Computed values

Al6CoNi5 [#10], biaxial ε∥ = -1.6%, (001) plane
functional: PBE
volume: 11.9 Å³/atom

ordered CsTa0.5Nb0.5S3 [#225]
functional: PET-OMAD-S (machine-learned potential)
volume: 23.0 Å³/atom

InGa2Al3Sb6 [P31m], -1.2% uniaxial strain along [0001]
functional: PBE
volume: 30.6 Å³/atom

AuO2 [#227]
functional: PET-OMat-S (machine-learned potential)
volume: 16.9 Å³/atom